Simulation summary

compound; space group; functional; ε1 at 633 nm; Im(ε) at 633 nm
CaAlAs; Pnma; r2SCAN; 14; 10
Y3Au4Ga4; #71; r2SCAN; -5.2; 13